Calculated properties

We ran PBEsol ΔSCF on r2SCAN geometries on Si on the In site neighboring a Ga vacancy defect (SiIn–VGa) in CuAu-I ordered InGaAs2 (In and Ga in alternate (001) planes (the real alloy is mostly random), charge -2, atom: As with 1 Si at 2.36 Å, 1 Ga at 2.49 Å and 1 In at 2.63 Å, 2.4 Å from the defect) (remark: such values missed their lab check; one k-point can split like atoms by about 0.3 eV) and found that its change in arsenic 3d binding energy from its perfect-crystal value is -0.53 eV.

When an O atom (of a hydroxyl; neighbours In at 2.10 Å (which has 6 O), In at 2.27 Å (6 O), In at 2.48 Å (7 O); H at 0.973 Å; 0.97 Å from the defect) at interstitial H (charge +1; as a hydroxyl; nearest metals In at 2.4 Å, In at 2.4 Å, In at 2.5 Å, In at 2.7 Å and In at 3.5 Å) in amorphous In2O3 is calculated with LAK on r2SCAN geometries (remark: such values missed their lab check; a learned potential made the glass; the structure isn't a minimum in HSE06), the C_Q(¹⁷O) is -6.11 MHz and the quadrupolar asymmetry parameter ηQ is 0.54.